CuAu(101) coating on BeO(10−10) (wurtzite structure); r2SCAN+rVV10 (remark: this method failed a lab check: a work of adhesion's change between two substrates); ideal work of separation: 0.56 J/m²; work of adhesion (limited to the metal's work of cohesion): 0.56 J/m²; contact angle (CA): 127 °
AlₓGa₁₋ₓP (x = 0.375)/AlₓGa₁₋ₓP (x = 0.625) heterojunction grown on Al₀.₆₂₅Ga₀.₃₇₅P(001); HSE06 with spin–orbit coupling; conduction band offset of Al₀.₆₂₅Ga₀.₃₇₅P with respect to Al₀.₃₇₅Ga₀.₆₂₅P: -0.138 eV; valence band offset of Al₀.₃₇₅Ga₀.₆₂₅P with respect to Al₀.₆₂₅Ga₀.₃₇₅P: 0.155 eV; calculated energy gap of Al₀.₃₇₅Ga₀.₆₂₅P: 2.221 eV; calculated energy gap of Al₀.₆₂₅Ga₀.₃₇₅P: 2.238 eV
YSi(010) (Cmcm)/HfZrO₄(110) (P-1) [baddeleyite (110)] interface; r2SCAN+rVV10 (remark: this method failed a lab check: work of separation); ideal work of separation: 1.37 J/m²
TbMg(100) (Pm-3m)/Cu₂CdSiS₄(010) (Pmn2₁) interface; r2SCAN+rVV10 (remark: this method failed a lab check: work of separation); ideal work of separation: 2.89 J/m²
1L-PtSTe/1L-HfSSe; r2SCAN+rVV10; interlayer binding energy: 14.60 meV/Å²; vertical distance between the layers: 3.664 angstrom; interface dipole energy: -0.18 eV
Fe₃Al₂Si₃(001) (P-1) with a MoSi₂(110) (I4/mmm) overlayer; r2SCAN+rVV10 with HSE06 band edges (remark: this method failed a lab check: a barrier's change between two metals on one substrate); electron barrier height: 0.77 eV; hole barrier height: 0.24 eV
LiZnP(110) (F-43m) with a Cs(110) (Im-3m) overlayer; r2SCAN+rVV10 with HSE06 band edges (remark: this method failed a lab check: a barrier's change between two metals on one substrate); electron barrier height: 1.24 eV; hole barrier height: 0.62 eV
Ti3AlC2 on AlGaAs2(001); r²SCAN; areal energy density of the interface: 0.10 J/m²